Computed values

With HSE06, we obtain for the (100) surface of ordered BaSe0.8Te0.2 in No. 71 (thickness t = 9.4 Å) a conduction band minimum below the vacuum level of 1.83 eV.